DFT results

Calculations on interstitial H in amorphous In2O3 (in cells of 150 atoms) (150-atom model no. 2) with HSE06 (relaxed in HSE06) (remark: a learned potential made the glass; not checked against measurements; the RPA puts such levels lower in energy) yield a +1/-1 charge-state transition level measured downward from the CBM (each charge at its preferred site, non-hydride configurations excluded at -1) of -1.46 eV and a +1/-1 transition level depth below the conduction band edge, from the global-minimum site of each charge state of -1.34 eV.

With PBEsol (partly with r2SCAN force constants) + T-matrix and Boltzmann transport, we obtain for La_{Al} in zinc-blende aluminium phosphide (F-43m) (neutral charge state, defect density 1×10²⁰ cm⁻³) (remark: the same calculation in r2SCAN missed its lab check; from a small supercell, whose images affect the defect strongly) a lattice thermal conductivity at 300 K with a boundary scattering length of 20 nm of 9.34 W/m·K, a lattice thermal conductivity at 300 K with a boundary scattering length of 100 nm of 17.5 W/m·K and a lattice thermal conductivity at 300 K with a boundary scattering length of 1000 nm of 25.0 W/m·K.

Calculations on the Zr_{Al}–Si_{Al} pair in wurtzite aluminum nitride (charge 0, spin 1, about C1 symmetry, nucleus: Al with 4 N at 1.89 to 1.94 Å, 2.8 Å from the atom with the most spin) with PBEsol on HSE06 geometries yield a ²⁷Al quadrupolar coupling constant of 3.80 MHz and an atomic spin population (Voronoi partitioning) of 0.122 electrons.

With HISS, we obtain for N on Si's site next to interstitial C in diamond cubic Si (Fd-3m) (net spin 1 μB at charge 0 and 0 μB at charge -1) (remark: this method missed its lab check) an ε(-1/0) − Ev of 1.31 eV and an Ec − ε(-1/0) of 0.12 eV.

Calculations on chlorine substituting for oxygen in amorphous indium gallium oxide with In:Ga = 2:1 (averaged over sites) with HSE06 (relaxed in HSE06) + transition-state theory with r2SCAN prefactors (remark: a learned potential made the glass; not checked against measurements; a lower hop is often missed; one hop doesn't show how mobile it is) yield a log10 of the lowest-barrier hop rate per second, charge +1, Cl moving to another site, at 100 °C of -9.4, a log10 of the lowest-barrier hop rate per second, charge +1, Cl moving to another site, at 250 °C of -3.1 and a log10 of the lowest-barrier hop rate per second, charge +1, Cl moving to another site, at 400 °C of 0.5.

Calculations on the Nb_{Hf}–N_{O} pair in m-hafnium dioxide (charge +1, spin 1/2, on the O site with 3 Hf at a mean 2.08 Å, about C1 symmetry, nucleus: N with 1 Nb at 2.01 Å and 2 Hf at 2.17 to 2.23 Å, part of the defect and with the most spin) with DD-PBE0 on HSE06 geometries (remark: this charge is never the stable one) yield an isotropic ¹⁴N hfcc of 18.1 MHz, a ¹⁴N dipolar HFCC A_dip (A∥ = A_iso + 2A_dip) of 36.0 MHz, an e²Qq/h (¹⁴N) of 6.09 MHz and an atomic spin population (Voronoi partitioning) of 0.827 electrons.

With r2SCAN+rVV10 with HSE06 band edges, we obtain for Si_{Ge} in ordered GeSe0.25S0.75 (P-1) (ordered alloy, 2i site 3-fold coordinated by S, average bond length 2.44 Å, elemental reservoirs) (remark: not checked against measurements) a formation energy with the Fermi level at midgap of 0.35 eV and a stable charge state q at midgap EF of 0.00 e.

Calculations on beryllium replacing platinum at the intrinsic stacking fault on the (111) plane in platinum (Pt) (Fm-3m) with PBEsol on r2SCAN geometries (remark: not checked against measurements; a lower structure may be missing) yield a segregation energy at the site closest to the fault plane (negative = bound) of 0.068 eV and a segregation energy at the lowest-energy site near the fault (negative = bound) of -0.023 eV.